Computed values

Q: What does HSE06 hybrid DFT give for a sheet of BiSbSe3 (+1% biaxial strain in its plane)?
A: The theoretical band gap is 1.09 eV.

Q: What does HSE06 hybrid DFT give for PI3 (space group No. 148) (-1.5% strain along [1-100], no Poisson relaxation)?
A: The theoretical band gap is 2.64 eV.

Task: estimate the HSE06@PBE result for double perovskite K2AgSbCl6.
Answer: theoretical band gap 2.21 eV

Q: What does DFT (PBE) give for Au2InSb (space group P21/m) (on the lattice of Ni2InSb)?
A: The theoretical band gap is 0.00 eV.